Computed values

## Cd3Zn5Br16 [C2], (011) surface
r2SCAN+rVV10 results
γ_surf: 0.2 J/m2

## (111)-oriented Sn4PS2Cl surface [C2, monoclinic]
r2SCAN+rVV10 results
γ_surf: 0.3 J/m2

## (10-1)-oriented ordered Cs2Na0.125Li0.875TaO4 surface [P1, triclinic]
r²SCAN results
γ_surf: 0.2 J/m2

## (111)-oriented L12 ScGa3 surface
r²SCAN results
γ_surf: 0.8 J/m2

## AcCdIn [P63mc], (20-23) surface
r2SCAN+rVV10 results
γ_surf: 1.1 J/m2

## Nb4As3N [P63/mmc], (20-23) surface
r²SCAN results
γ_surf: 1.9 J/m2

## (11-20)-oriented HfTi4Mo3 surface [R-3m, rhombohedral]
r²SCAN results
γ_surf: 2.2 J/m2

## (31-1)-oriented Ca2Ge3O8 surface [C2/m, monoclinic]
r²SCAN results
γ_surf: 0.8 J/m2